Simulation summary

Compound, Space group, Case, Theory, Remark, Result
isolated Ti⁰–Pd⁰ atom pair, -, "pair energy minus the sum of the isolated-atom energies, lowest state found", scalar-relativistic Hartree-Fock, not checked against measurements, interaction energy at a separation of 2 Å 0.948 eV
an isolated pair of neutral C and As atoms, -, "lowest electronic state found, classical scattering by the repulsive part of the potential, by centre-of-mass energy", scalar-relativistic ωB97M-V, not checked against measurements, cross section for momentum transfer at an energy of 100 eV 2.28 Å²; cross section for momentum transfer at an energy of 300 eV 1.25 Å²; cross section for momentum transfer at an energy of 1000 eV 0.575 Å²; cross section for momentum transfer at an energy of 3000 eV 0.242 Å²
monoclinic ZrO2, -, "rhenium at the zirconium position, overall spin moment 3 μB when the defect charge is 0, 2 μB when it is -1", HISS, such values missed their lab check, Franck-Condon photoionization energy for electron release from charge -1 1.80 eV
NiAs-type PtBi, -, "(0001) single crystal, in-plane transport perpendicular to [11-20], fully diffuse surface scattering (p = 0)", r2SCAN + a Boltzmann size-effect model, not checked against measurements; its bulk resistivity comes from a calculation that missed its lab check, "ρ(295 K) of a square wire, w = h = 5 nm 28.4 uOhm cm; ρ(295 K) of a square wire, w = h = 10 nm 19.4 uOhm cm; ρ(295 K) of a square wire, w = h = 20 nm 14.8 uOhm cm"
reaction Ir(acac)(CO)* → Ir(acac)* + CO* on Al/Ir-terminated IrAl(110), -, acac: acetylacetonate, harmonic transition-state theory on rev-vdW-DF2, "this method missed its lab check on barriers; the barrier may be far too high, as the path may not begin at the reactant's lowest pose", log10 of the forward rate coefficient in s⁻¹ at 200 °C 6.0; log10 of the forward rate coefficient in s⁻¹ at 300 °C 7.5; log10 of the forward rate coefficient in s⁻¹ at 400 °C 8.6; log10 of the reverse reaction rate per site in s⁻¹ at unit coverages and 300 °C 8.2
amorphous oxide with a metal composition of In:Ga:Zn = 3:1:1, -, "O atom (bonded to 4 In; 2.80 Å from the defect) at interstitial H (charge -1; as H on metal; nearest metals In at 1.8 Å, In at 2.2 Å, Ga at 2.6 Å, In at 2.8 Å and In at 3.4 Å)", LAK on r2SCAN geometries, such values missed their lab check; a learned potential made the glass; usually not the lowest form at this charge; includes a lasting rearrangement of the glass, ¹⁷O QCC (C_Q) -2.71 MHz
gaseous ZnH(tBu)⁻, -, "doublet, anion of: (tert-butyl)hydridozinc", ωB97X-D3(BJ), the ion is at best metastable, center-to-ligand Zn-H separation 1.633 Å; center-to-ligand Zn-C separation 2.062 Å; θ_C-Zn-H 127 degrees
amorphous Ta2O5 surface with 4.7 OH groups per nm², -, "band of the bend of OH bonded to two Ta (the higher in wavenumber of 2 such; one mode per cell), cell area 1.3 nm²", GGA-PBEsol, "not checked against measurements; one small patch, and a learned potential made the glass; rough, from few k-points", in-plane IR intensity per cell (x + y) 330 km/mol
amorphous indium-gallium oxide (1:1 In:Ga), -, "Ga atom (bonded to 4 O; 3.28 Å from the defect) at interstitial H (charge -1; as H on metal; nearest metals Ga at 1.6 Å, In at 1.8 Å, Ga at 3.3 Å, In at 3.3 Å and In at 3.5 Å)", LAK on r2SCAN geometries, such values missed their lab check; a learned potential made the glass; usually not the lowest form at this charge; includes a lasting rearrangement of the glass, ⁷¹Ga quadrupole coupling constant (C_Q) -12.4 MHz
gas-phase reaction AlCl → Al + Cl, -, -, a collision-limit estimate on CCSD(T)//PBE0-D3(BJ), not checked against measurements, upper bound on log10(k∞/s⁻¹) at 200 °C -39.5; upper bound on log10(k∞/s⁻¹) at 300 °C -30.0; upper bound on log10(k∞/s⁻¹) at 400 °C -23.2
reaction YCl3(CO)⁺(g) → YCl2(CO)(g) + Cl⁺(g), -, -, ωB97M-V//ωB97X-D3(BJ), not checked against measurements, dissociation energy D_0 7.73 eV
Ag_4/O-TiN(111) (full O layer on the next N sites), -, most stable horizontal arrangement, r2SCAN+rVV10, an idealized termination, closest Ag···Ag contact within the cluster 2.69 Å; nearest-neighbor distance to a surface O atom 2.41 Å; Bader net charge on the supported cluster (positive = electron-deficient) 1.34 e; net spin magnetization of the cluster by Hirshfeld partitioning 0.0 μ_B; adhesion energy from a single-point free-cluster reference at the supported geometry (positive if bound) 2.30 eV
amorphous oxide with a metal composition of In:Ga:Zn = 4:1:1, -, "O atom (bonded to 4 In; 3.18 Å from the defect) at an O vacancy holding one H (charge +1; as H on metal; the missing O was bonded to 3 In and 1 Zn; nearest metals Zn at 1.9 Å, In at 2.1 Å, In at 2.2 Å, In at 2.4 Å and In at 3.6 Å)", r2SCAN meta-GGA, "not checked against measurements; a learned potential made the glass; without the cell's charged background, about 0.2 eV higher per unit of positive charge; with the core hole its sign may differ", initial-state O 1s binding energy relative to the average for oxygen in the defect-free film 0.20 eV; initial-state chemical shift of the O 1s XPS binding energy from the same atom's defect-free value 0.12 eV
amorphous Si3N4 with 4.3 NH2 and 4.3 NH per nm², -, "reaction FC6H4NH2 → C6H5FN* + H* (by N-H scission, opening one of the surface's Si-N bonds), 1.16 nm² cell, gas at 10 Pa", transition-state theory on HSE06-D3(BJ)//r2SCAN+rVV10, "r2SCAN+rVV10 missed its lab check on sticking probabilities; a lower path may exist; its edge-sharing tetrahedra may be unusually reactive; one patch of a glass that a learned potential made; the adsorbed and transition states count from slightly different forms of the surface; the product can fall back, so it assumes a further step that takes 1 s; the slab has a lower form", "log10 of the site-normalized net reaction rate in s⁻¹ at 150 °C, with competing channels neglected -8.1; log10 of the site-normalized net reaction rate in s⁻¹ at 250 °C, with competing channels neglected -7.1; log10 of the site-normalized net reaction rate in s⁻¹ at 350 °C, with competing channels neglected -8.0; log10 of the site-normalized net reaction rate in s⁻¹ at 450 °C, with competing channels neglected -8.8"
gas-phase reaction SiF3(NMe2) → SiHF3 + MeN=CH2, -, -, transition-state theory on CCSD(T)//PBE0-D3(BJ), not checked against measurements, decadic logarithm of k∞ in s⁻¹ at a temperature of 200 °C -24.1; decadic logarithm of k∞ in s⁻¹ at a temperature of 300 °C -17.5; decadic logarithm of k∞ in s⁻¹ at a temperature of 400 °C -13.0
an O vacancy near the interface of amorphous SiO2 on amorphous InGaZnO4, -, "4.1 Å into the amorphous SiO2 from interface 1, at a site bonded to 2 Si", r2SCAN meta-GGA, one site in one model; one charge is only metastable; not converged with the cell's size; the same calculation in HSE06 missed its lab check, "ε(+2/+1) − E_VBM, a-InGaZnO4 2.31 eV; ε(+2/0) − E_VBM, a-InGaZnO4 2.11 eV; ε(+1/0) − E_VBM, a-InGaZnO4 1.91 eV"
ScIr3B4, P6_3/m, cell and coordinates from the r²SCAN meta-GGA, r2SCAN + Boltzmann transport with a constant mean free path, this method missed its lab check, "weak-field ordinary Hall coefficient at 295 K with the magnetic field along the a axis 28.2 ×10⁻¹⁰ m³/C; low-field ordinary Hall coefficient RH at 295 K for B ∥ c 14.3 ×10⁻¹⁰ m³/C; ordinary RH at 295 K (low-field limit, directional average, negative if electron-like) 23.5 ×10⁻¹⁰ m³/C"
"H/GaN(0001), with the reaction site excluded from the H coverage", -, "reaction NH3(g) + C2H5* → NH2* + C2H6(g) (exchange with a surface group; the molecule's H atom bonds to the surface group's C atom, and the rest of the molecule stays on the surface) at a surface Ga atom, θ(H) = 3/4, H adsorbed on a neighbouring Ga atom, in-plane cell area 1.05 nm²", HSE06-D3(BJ)//r2SCAN+rVV10, not checked against measurements, activation barrier from the adsorbed state 1.92 eV; transition state energy with respect to the isolated reactants -0.01 eV; barrier for the back reaction of the adsorbed products 1.09 eV
gaseous H2CN⁻, -, "singlet, anion of: methaniminyl radical", ωB97X-D3(BJ), -, r(C–H) 1.143 Å; C–N separation 1.241 Å
bare Rh(111), -, "O atom (bonded to C and Al, and to Rh of the surface) of intact adsorbed AlMe2(OiPr), coverage 1.01 per nm²", RPBE ΔSCF on r2SCAN+rVV10 geometries, "not checked against measurements; partly dissociated, with a bond stretched by over 18%; at best metastable, as a reacted form is lower", "core-level O 1s binding-energy shift (relative to O bonded to C and Al in gaseous AlMe2(OiPr), after adding the adsorbate-free surface's work function) -0.74 eV"
appearance of Al⁺ from gas-phase AlCl under electron impact (co-products: Cl + 2 e⁻), -, -, ωB97M-V//ωB97X-D3(BJ), not checked against measurements, 0 K thermochemical limit for the reaction 10.96 eV
bare C54-TiSi2(001), -, "surface Ti atom (bonded to 8 Si, and to I and Hf of the adsorbate; level with the adsorbate-free surface's top heavy atom; one of 2 alike) beside intact adsorbed HfI4, coverage 0.64 per nm²", RPBE ΔSCF on r2SCAN+rVV10 geometries, "its lab check passed, but had no case like this; the thin slab distorts; the surface is metastable, as it has a lower form", Ti 2p3/2 core-level shift with respect to the substrate line 0.50 eV
O vacancy close to the Si(001)/SiO2 interface, -, "0.0 Å into the Si from interface 1, total charge 0, reaction: Si-Si + H2 → Si-H + H-Si", r2SCAN meta-GGA, one path at one site in one model; the products have a lower arrangement; not checked against measurements, energy of the final state with respect to the neutral site plus free H2 0.68 eV
pristine surface of amorphous InGaZnO4, -, "surface In atom (bonded to 4 O, and to Cl of the adsorbate; 1.1 Å below the adsorbate-free surface's top heavy atom) beside intact adsorbed AlCl3, coverage 0.86 × 10¹⁴ cm⁻²", r2SCAN+rVV10, "one small patch, and a learned potential made the glass", minimum In–O bond length 1.96 Å; longest In-O bond distance 2.38 Å; substrate–adsorbate bond distance d(In–Cl) 2.59 Å